DFT results

We ran r²SCAN on Cu3Ag (P21/m) and found that its DOS at EF is 0.30 per eV per atom.
We ran r2SCAN+rVV10 on CsCoUS3 (Cmcm) and found that its atomic volume is 25.9 Å³/atom.
We ran r2SCAN+U shifted to the HSE06 gap on Zn3Mn3(AsO4)4 (P21/c) and found that its n(589 nm) for E ⊥ bc is 1.80, its RI at 589 nm (along b) is 1.84 and its c-axis refractive index at 589 nm is 1.85.
When C14H14N2O4S (P-1) is calculated with r2SCAN+rVV10, the electron effective mass is 46.00 mₑ.